With r²SCAN+rVV10, we obtain for a freestanding polar orthorhombic (Pmn2_1) HfO₂ (110) slab with 5 cation layers (indexed on a 3.4 × 5.1 × 3.8 Å cell, with 2 H2O taken up on each face per 47 Å² cell) (remark: not checked against measurements) a surface stress along the 7.23 Å cell edge (tensile positive) of 1.30 N/m, a surface stress perpendicular to the 7.23 Å cell edge (tensile positive) of 2.41 N/m and an absolute off-diagonal component of the surface stress tensor, with one axis along the 7.23 Å cell edge of 1.03 N/m.